Compound  Space group  System  Method  Result  measured
hexagonal KBaP  P-62m  -  r2SCAN  magnetic moment per atom 0.00 μB per atom  -
orthorhombic Co2FeO4 (iron cobaltite)  Imma  -  HSE06  theoretical direct gap Eg^dir 2.48 eV  -
AlSbO4·H2O  P-1  -  HSE06  theoretical band gap 4.05 eV  -
tetragonal ScAu8  I4/mmm  -  r2SCAN  theoretical band gap 0.00 eV  -
triclinic SrY2Si3O10(010) surface  P-1  -  r2SCAN  surface energy 0.79 J/m^2  -
anti-rutile dititanium nitride  -  -  r2SCAN  modulus of rigidity (G) 123 GPa; Young modulus 310 GPa  -
rhombohedral Mn3GeO6  R3  -  r2SCAN+U  crystal density 5.33 g/cc; energy above the convex hull of competing phases 25 meV/atom  -
orthorhombic ordered Ga0.2Al0.8Sb  Imm2  -  r2SCAN  magnetic moment per atom 0.00 μB per atom  -
BaBS3  P1  -  HSE06  theoretical band gap 2.50 eV  -
chalcopyrite zinc tin arsenide(001) surface  I-42d  -  r2SCAN  surface energy 0.74 J/m^2  -
hexagonal LaHg3  P63/mmc  -  r2SCAN  crystal density 11.85 g/cc; energy above the convex hull of competing phases -23 meV/atom; cohesive energy 1.84 eV per atom; density of states at the Fermi energy 0.65 per eV per atom  density 12.3 g/cm³ (Ni3Sn type, hexagonal, X-ray density, calculated from measured cell)
Zn3In2O6  P1  -  HSE06  theoretical band gap 2.43 eV  Zn3In2O6 (lamellar, wurtzite-type ZnO slabs interspersed with InO3 lamella, R-3m): band gap 2.6 eV
CrOs3  P63/mmc  (10-10) surface  r2SCAN  surface energy 3.09 J/m^2  -
rhombohedral Zn3BeS4  R3m  -  HSE06  E_form -0.98 eV per atom  -
monoclinic Pd2P2O7 (palladium pyrophosphate)  C2/c  -  HSE06  theoretical direct gap Eg^dir 2.96 eV; theoretical band gap with SOC 2.86 eV  -
monoclinic Y4Ni2Zn3(10-1) surface  P2/m  non-spin-polarized  r2SCAN  work function Φ 3.61 eV  -
spinel zinc indate  Fd-3m  -  the RPA on the bulk modulus (on r2SCAN's orbitals)  bulk modulus K calculated within the RPA 158 GPa  -
half-Heusler yttrium platinum bismuthide  -  -  HSE06  theoretical band gap 0.00 eV  -
Li2Mn3F8  P-1  -  spin-polarised G₀W₀@HSE06 (with r2SCAN+U's spin-orbit coupling added)  splitting between majority- and minority-spin CBMs (HSE06-based G0W0, SOC included) 0.26 eV; SOC-corrected G₀W₀ bandgap (HSE06 starting point) 7.53 eV; onset of unoccupied d states measured from EC (G0W0+SOC, HSE06 starting point) 2.53 eV  -
triclinic Li11Mn12(BO3)12  P1  -  r2SCAN+U  bulk elastic modulus 90 GPa  -
Ca4ZrN4  P-1  -  r2SCAN+rVV10  atomic volume 16.8 Å3/atom  -
trigonal Ir3Si2  P-3m1  -  r2SCAN with the coupling to phonons  γ (r2SCAN) 2.67 mJ/(mol K²)  -
monoclinic Mn2Co2Al7  C2/m  -  PBEsol+DMFT at 600 K with a fixed double counting, paramagnetic  DMFT gap in the paramagnetic phase 0.0 eV; maximum DMFT instantaneous local moment √⟨m_z²⟩ 2.46 Bohr magnetons; largest persistent on-site moment along one axis in the paramagnetic DMFT solution 1.69 Bohr magnetons  -
tetragonal LiTlO2  I41/amd  -  AFQMC on cohesion (against r2SCAN)  auxiliary-field quantum Monte Carlo correction to the cohesive energy 0.05 eV per atom  -